Formula; Space group; System; Method; Remark; Result
B2Ta; P6/mmm, no. 191; C_i defect, energetically preferred site, relative to C in diamond; r2SCAN+rVV10 on rescaled r2SCAN geometries; "not checked against measurements; the real crystal is probably full of vacancies, unlike this ideal one"; E_sol (no ZPE) 5.68 eV
freestanding (100)-oriented ZrO2 thin film 6 cation layers thick, cut from the ferroelectric orthorhombic Pca2_1 phase; -; clean 1×2 slab, polar direction c, 1 V_O and 2 substitutional In on Zr sites per 51 Å² cell, dopants in cation layer 2 (surface = 1); PBEsol on r2SCAN+rVV10 geometries; "the same calculation in r2SCAN+rVV10 missed its lab check; the doped film is only metastable with the dopants in the middle; includes a rearrangement of a face with the dopants in the middle"; In segregation energy from the middle of the slab, negative values favourable -0.175 eV per In
the reaction CH3CH2I* → C2H5* + I* on Rh(111) precovered with 1.3 hfac per nm²; -; 1.57 nm² cell, hfac: hexafluoroacetylacetonate; RPBE//rev-vdW-DF2; "the clean surface's cell may differ in width; further bonds break past the saddle"; transition-state energy relative to that on the clean surface, both referenced to the gas phase -0.32 eV
CMo2; Pbcn, no. 60; Os_i defect; DFT (r2SCAN); not checked against measurements; heat of solution of Os from bulk osmium 6.18 eV